DFT results

monoclinic rubidium copper hafnium telluride Rb2Cu2HfTe4 (C2/m, monoclinic) by r²SCAN → E_form -0.8 eV atom⁻¹